First-principles data

| Crystal | Space group | Theory | net magnetization [μ_B/atom] |
|---|---|---|---|
| CsInHf2O6 | P-1 | r²SCAN+rVV10 | 0.0 |